According to r2SCAN+rVV10, BaAl<sub>2</sub>Se<sub>4</sub> (Cccm) (for T = 300 K) has a frequency below which heat is carried (50%) of 41 cm-1 and a frequency below which heat is carried (90%) of 151 cm-1. According to r²SCAN, ZnIn<sub>2</sub>GeN<sub>4</sub> (I-42m) (for T = 300 K) has a frequency below which heat is carried (50%) of 69 cm-1 and a frequency below which heat is carried (90%) of 131 cm-1.